Calculations on tellurium substituting for arsenic (Te_{As}) in Al2PAs in P3m1 (1 in 9) with GGA-PBEsol yield a calculated widest gap in the density of states around E_F of 1.654 eV and a calculated energy gap between occupied and unoccupied states of 0.000 eV.